{"formula": "HfSiO4", "sg": "I41/amd, tetragonal", "case": "Ir replacing Si, chemical potentials referenced to the elemental phases", "xc": "DFT-HSE06", "remark": "an unsure finite-size correction; a hybrid suits this metal reservoir poorly; not checked against measurements", "formation energy with Fermi level at valence band top (charge -5) [eV]": 35.79}